Computed values

We ran DFT (r2SCAN) on the boron–manganese complex (B_Ga–Mn_Ga) in hexagonal GaN (C1-symmetric defect with net charge 0) and found that its average B–N bond length over 4 bonds to the defect B is 1.656 Å and its total magnetic moment (spin contribution) is 4 μ_B.